DFT results

Crystal  System  Theory  Remark  Transition-state destabilisation relative to the clean surface, both energies referenced to the gas (positive = less stable) [eV]
Co(CO)3(NO)* → Co(CO)2(NO)* + CO* on Si-terminated CoSi2(111) with 3.6 CO nm⁻² preadsorbed  supercell area of 1.12 nm²  optB88-vdW//rev-vdW-DF2  the same calculation in rev-vdW-DF2 missed its lab check on clean surfaces' barriers; it binds differently on the clean surface; the clean surface's value is doubtful  -0.29
reaction Rh(acac)(cod)* + O* → Rh(CH3C(O)CHC(CH2)O)(cod)* + OH* on Rh(211) precovered with 7.9 O per nm²  1.78 nm² cell, acac: acetylacetonate, cod: 1,5-cyclooctadiene  r²SCAN+rVV10//rev-vdW-DF2  the same calculation in rev-vdW-DF2 missed its lab check on clean surfaces' barriers; the barrier may be too high, as the path starts above the reactants' lowest state; the layer rearranges into a higher form than its reference, and a lower one may exist; the clean surface was searched harder than the layer; the slab's lower magnetic state isn't used; it binds differently on the clean surface; the clean surface's cell may differ in width  3.56
the reaction Si2Cl6* → SiCl2SiCl3* + Cl* on Ni-terminated δ-Ni2Si(100) (axes b < a < c) precovered with 1.9 CH2CHCH2 per nm²  1.05 nm² cell  RPBE//rev-vdW-DF2  the saddle is mainly another motion than the bond's breaking; the clean surface's value is doubtful  0.64
the reaction SiHCl3* → SiCl3* + H* on Co/Si-terminated CoSi(100) precovered with 3.4 CO per nm²  1.17 nm² cell  RPBE//rev-vdW-DF2  an earlier saddle may be higher; the clean surface's value is doubtful  0.37
reaction HCOOH* → HCO* + OH* on Ru(0001) precovered with 1.3 dmpd per nm²  1.59 nm² cell, dmpd: 2,4-dimethylpentadienyl  optB88-vdW//rev-vdW-DF2  the same calculation in rev-vdW-DF2 missed its lab check on clean surfaces' barriers; the clean surface's cell may differ in width  -0.04
the reaction Mo((CH3)3CN)2(N(CH3)2)2* → Mo((CH3)3CN)(N(CH3)2)2* + (CH3)3CN* on Si-terminated tetragonal MoSi2(112) precovered with 19.4 Mo per nm²  1.65 nm² cell  rev-vdW-DF2  this method missed its lab check on clean surfaces' barriers; the clean surface was searched harder than the layer; only an estimate, as no saddle converged; the clean surface's value is doubtful  -4.41
elementary step H2* → 2H* on Mo(321) in the presence of 2.4 acac* per nm²  1.67 nm² cell, acac: acetylacetonate  r²SCAN+rVV10//rev-vdW-DF2  the same calculation in rev-vdW-DF2 missed its lab check on clean surfaces' barriers; the clean surface's cell may differ in width  0.13
Ni(CH2CHCH2)2(ad) → Ni(CH2CHCH2)(CH2CHCH)(ad) + H(ad) on Al/Ni-terminated NiAl(110) precovered with CH3 at 6.4 × 10¹⁴ cm⁻²  supercell area of 0.94 nm²  r²SCAN+rVV10//rev-vdW-DF2  the same calculation in rev-vdW-DF2 missed its lab check on clean surfaces' barriers; the barrier may be far too high, as the path may not begin at the reactant's lowest pose; it binds differently on the clean surface  1.05
the reaction SiH2Cl2* → SiHCl2* + H* on Ni/Si-terminated NiSi(111) precovered with 6.9 Cl per nm²  1.16 nm² cell  optB88-vdW//rev-vdW-DF2  the same calculation in rev-vdW-DF2 missed its lab check on clean surfaces' barriers; it binds differently on the clean surface  0.58
reaction ScI3* + Al* → ScI2* + AlI* on Al/Sc-terminated Al3Sc(111) precovered with 16.4 Al per nm²  supercell area of 1.16 nm²  rev-vdW-DF2  this method missed its lab check on clean surfaces' barriers; the surface itself rearranges  0.12
the reaction Si3H8* → SiH3SiH2SiH2* + H* on Si-terminated NbSi2(10-12) precovered with 3.9 N(CH3)2 per nm²  1.53 nm² cell  rev-vdW-DF2  this method missed its lab check on clean surfaces' barriers; the surface itself rearranges; the layer rearranges into a higher form than its reference, and a lower one may exist; it binds differently on the clean surface  1.08
surface step SiH4* + F* → SiH3* + HF* on Si-terminated tetragonal WSi2(112) with 16.9 F per nm² already adsorbed  supercell area of 1.24 nm²  rev-vdW-DF2  this method missed its lab check on clean surfaces' barriers; the layer has a lower arrangement that the search missed; the surface itself rearranges; the layer rearranges into a higher form than its reference, and a lower one may exist; may include a further rebuilding of the surface  1.59
reaction Ir(MeCp)(cod)* → Ir(cyclo[CCH2CH2CHCHCH2CH2CH])(MeCp)* + H* on Ir(211) precovered with 5.5 H per nm²  1.82 nm² cell, cod: 1,5-cyclooctadiene  optB88-vdW//rev-vdW-DF2  the same calculation in rev-vdW-DF2 missed its lab check on clean surfaces' barriers; the barrier may be far too high, as the path may not begin at the reactant's lowest pose; it binds differently on the clean surface  1.65
the reaction NiCp(NO)* + H* → Ni(NO)* + CpH* on Si-terminated NiSi2(111) precovered with 7.8 H per nm²  1.15 nm² cell  optB88-vdW//rev-vdW-DF2  the same calculation in rev-vdW-DF2 missed its lab check on clean surfaces' barriers; the surface itself rearranges; the layer rearranges into a higher form than its reference, and a lower one may exist; the clean surface was searched harder than the layer; DFT didn't follow the whole path; it binds differently on the clean surface  0.61
reaction Co(CH3N(CH2)CH2CH2N(CH3)CH3)* → Co* + CH3N(CH2)CH2CH2N(CH3)CH3* on Al/Co-terminated CoAl(110) precovered with 2.2 I per nm²  supercell area of 0.91 nm²  RPBE//rev-vdW-DF2  the barrier may be too high, as the path starts above the reactants' lowest state; only an estimate, as no saddle converged; the clean surface's value is doubtful  0.35
the reaction CH3CHCH2* → CH2CHCH2* + H* on Al/Rh-terminated RhAl(110) precovered with 5.9 Al(CH3) per nm²  1.01 nm² cell  optB88-vdW//rev-vdW-DF2  the same calculation in rev-vdW-DF2 missed its lab check on clean surfaces' barriers; the layer rearranges into a higher form than its reference, and a lower one may exist; it binds differently on the clean surface  2.58
splitting of surface-bound Si3H8 into adsorbed SiH3SiH2SiH2 and one hydrogen adatom on the silicon-terminated (110) face of Mo3Si precovered with 14.8 fluorine atoms per square nanometer  supercell area of 1.35 nm²  RPBE//rev-vdW-DF2  the layer has a lower arrangement that the search missed; the surface itself rearranges; counts from the reactant's rearranged layer; the top may be too high, as its layer is in a higher form than the reactant's; may include a further rebuilding of the surface; it binds differently on the clean surface  2.36
reaction Ru(acac)2(CO)2* → Ru(acac)(CO)2* + acac* on Al-terminated RuAl(100) precovered with 14.9 Al per nm²  1.61 nm² cell, acac: acetylacetonate  rev-vdW-DF2  this method missed its lab check on clean surfaces' barriers; the layer is metastable; the clean surface was searched harder than the layer; DFT didn't follow the whole path; it binds differently on the clean surface  2.48
the reaction Si2H6* → SiH3SiH2* + H* on Si-terminated MnP-type RhSi(011) (axes b < a < c) precovered with 4.4 PF3 per nm²  1.58 nm² cell  rev-vdW-DF2  this method missed its lab check on clean surfaces' barriers; the clean surface was searched harder than the layer; it binds differently on the clean surface  0.64
reaction Si3H8* → SiH3SiH2* + SiH3* on Ru/Si-terminated CsCl-type RuSi(110) precovered with 2.1 tmm per nm²  0.97 nm² cell, tmm: trimethylenemethane  optB88-vdW//rev-vdW-DF2  the same calculation in rev-vdW-DF2 missed its lab check on clean surfaces' barriers; the barrier may be far too high, as the path may not begin at the reactant's lowest pose; the layer rearranges into a higher form than its reference, and a lower one may exist; the clean surface was searched harder than the layer  0.93
bromine transfer to the surface (TiBr4* → TiBr3* + Br*) on Si-terminated C54-TiSi2(111) with an initial H adatom density of 17.6 nm⁻²  supercell area of 1.36 nm²  rev-vdW-DF2  this method missed its lab check on clean surfaces' barriers; the layer has a lower arrangement that the search missed; the surface itself rearranges; the search may have missed a lower arrangement of the layer; may include a further rebuilding of the surface; it binds differently on the clean surface  1.08
reaction TiCl4* → TiCl3* + Cl* on Al-terminated γ-TiAl(110) precovered with 3.7 CH3CH(CH2)CH3 per nm²  supercell area of 1.37 nm²  rev-vdW-DF2  this method missed its lab check on clean surfaces' barriers; the barrier may be too high, as the path starts above the reactants' lowest state; the surface itself rearranges; the layer rearranges into a higher form than its reference, and a lower one may exist; may include a further rebuilding of the surface  1.54
reaction Si2Cl6* → SiCl2SiCl3* + Cl* on Si-terminated PtSi(011) (axes b < a < c) precovered with 3.8 PF3 per nm²  supercell area of 1.58 nm²  rev-vdW-DF2  this method missed its lab check on clean surfaces' barriers; the layer has a lower arrangement that the search missed; the surface itself rearranges; DFT didn't follow the whole path; it binds differently on the clean surface  0.47